rev-vdW-DF2 gives CCCC adsorbed on Ir(211) a net charge of the adsorbed species by Bader analysis of -1.06 e, a work function change upon adsorption at one adsorbate per 1.09 nm² of 0.03 eV and a highest-frequency harmonic mode of the adsorbate of 1078 cm^-1.